DFT results

At the PBEsol level, N3Ti2Zr (space group Cmmm) shows a DOS within ~0.4 eV of E_F of 0.403 states/eV per atom and a ΔE relative to the I4/mmm configuration of 9.336 meV/atom.